Calculations on a Si vacancy near the interface in a HfO2/SiO2/Si(110) stack (4.4 Å into the Si from interface 4, the lower (110) face of Si against SiO2, at a site bonded to 4 Si) with DFT-HSE06 (remark: one site in one model; a nearby site is lower; a lower state of another sort isn't counted; a broken-symmetry spin state; this method missed its lab check) yield an unrelaxed charge transition level (+1 → 0, initial-state geometry) with respect to the valence band top of Si of 0.28 eV, a relaxation energy after the vertical transition from charge +1 to 0 of 0.19 eV, an unrelaxed charge transition level (0 → +1, initial-state geometry) with respect to the valence band top of Si of -0.08 eV, a relaxation energy after the vertical transition from charge 0 to +1 of 0.17 eV and a configuration-coordinate difference ΔQ between the +1 and 0 charge states of 2.2 amu^½ Å.
With DFT-HSE06, we obtain for an oxygen vacancy close to the interface between nitrided SiO2 and Si(001) (0.9 Å deep on the Si side of interface 1, 2 Si bonds at the site) (remark: one site in one model; one charge is only metastable; this method missed its lab check; includes rebonding) an unrelaxed charge transition level (-1 → 0, initial-state geometry) with respect to the valence band top of Si of 0.62 eV, a relaxation energy after the vertical transition from charge -1 to 0 of 2.37 eV and a configuration-coordinate difference ΔQ between the 0 and -1 charge states of 9.1 amu^½ Å.
With DFT-HSE06, we obtain for a Si vacancy near the interface of Si4O5N2 on Si(001) (2.1 Å into the Si from interface 1, at a site bonded to 4 Si) (remark: one site in one model; one charge is only metastable; this method missed its lab check) an unrelaxed charge transition level (-2 → -1, initial-state geometry) with respect to the valence band top of Si of 1.05 eV, a relaxation energy after the vertical transition from charge -2 to -1 of 0.39 eV and a configuration-coordinate difference ΔQ between the -1 and -2 charge states of 2.5 amu^½ Å.